Computed values

ordered BeZnS0.5Te1.5 in Cm, +1% (001) biaxial strain
functional: DFT (PBEsol)
longest Be bond length in the first coordination shell: 2.137 Å
out-of-plane strain ε_⊥ for the (001) orientation: -0.787 %